Calculated properties

vanadium aluminum carbide (R3m) was studied in HSE06 (remark: doubtful: it includes the strain energy of another functional's geometry), where its ΔE (vs. P63/mmc phase) equals 9.74 meV atom⁻¹. SnBa (Cmcm) was studied in LDA (remark: doubtful: it includes the strain energy of another functional's geometry), where its ΔE (vs. P63/mmc phase) equals -237.4 meV atom⁻¹. α-nitrogen (Pa-3) was studied in OFR2 (remark: doubtful: it includes the strain energy of another functional's geometry), where its ΔE (vs. P63/mmc phase) equals -8.16 meV atom⁻¹. Within WC, palladium monotelluride (Fm-3m) (remark: doubtful: it includes the strain energy of another functional's geometry) is found to have a ΔE (vs. P63/mmc phase) of 88.67 meV atom⁻¹.